Calculated properties

formula	symmetry	system	method	remark	result
4H-SiC	No. 186	carbon vacancy complexed with a silicon-on-carbon antisite (V_C–Si_C), 4H polytype, charge state -1, S = 1/2, both on quasi-cubic C sites, approximately C1 symmetry	DD-PBE0 on HSE06 geometries	-	sum of C atomic spin populations 0.28 electrons; sum of Si atomic spin populations 0.71 electrons
HfO2	Pca21	C on O's site, charge +1, spin 1/2, on the O site with 4 Hf at a mean 2.18 Å, about C1 symmetry	PBEsol on HSE06 geometries	the electron may be partly the host's own	sum of C atomic spin populations 0.59 electrons; sum of Hf atomic spin populations 0.13 electrons; sum of O atomic spin populations 0.29 electrons
C	Fd-3m	N on C's site, charge 0, spin 1/2, about C3v symmetry	HSE06	-	sum of C atomic spin populations 0.81 electrons; sum of N atomic spin populations 0.18 electrons
Si	-	carbon interstitial complexed with platinum at a substitutional site (C_i–Pt_Si), q = -1, S = 1/2, approximate Cs symmetry	HSE06	-	sum of C atomic spin populations 0.59 electrons; sum of Pt atomic spin populations 0.00 electrons; sum of Si atomic spin populations 0.41 electrons